Calculated properties

r2SCAN run on Mg4ZrPt15 in P4/mmm finished: interband ε2 (0.5 eV) = 75, interband ε2 (0.75 eV) = 51, interband ε2 (1 eV) = 35, interband ε2 (1.25 eV) = 31, interband ε2 (1.5 eV) = 28, interband ε2 (2 eV) = 33
r2SCAN run on Hf2Rh3Zn in P-3m1 finished: interband ε2 (0.5 eV) = 52, interband ε2 (0.75 eV) = 31, interband ε2 (1 eV) = 26, interband ε2 (1.25 eV) = 20, interband ε2 (1.5 eV) = 18, interband ε2 (2 eV) = 12
r2SCAN run on Y3AsSe2 in P-3m1 finished: interband ε2 (3 eV) = 3.6, interband ε2 (5 eV) = 7.3
r2SCAN run on Ca3La3Au4 in Amm2 finished: interband ε2 (3 eV) = 3.3, interband ε2 (5 eV) = 6.7
r2SCAN run on BaSrCa2Au in P4/mmm finished: interband ε2 (3 eV) = 2.6, interband ε2 (5 eV) = 2.4
r2SCAN run on Ir2TiSn in I4/mmm finished: interband ε2 (0.5 eV) = 34, interband ε2 (0.75 eV) = 27, interband ε2 (1 eV) = 25, interband ε2 (1.25 eV) = 24, interband ε2 (1.5 eV) = 16, interband ε2 (2 eV) = 21
r2SCAN run on YScNiCu in F-43m finished: interband ε2 (0.5 eV) = 51, interband ε2 (0.75 eV) = 22, interband ε2 (1 eV) = 15, interband ε2 (1.25 eV) = 8.6, interband ε2 (1.5 eV) = 6.7, interband ε2 (2 eV) = 10
r2SCAN run on MgNiRhSn in F-43m finished: interband ε2 (0.5 eV) = 22, interband ε2 (0.75 eV) = 9.8, interband ε2 (1 eV) = 9.4, interband ε2 (1.25 eV) = 9.6, interband ε2 (1.5 eV) = 10, interband ε2 (2 eV) = 11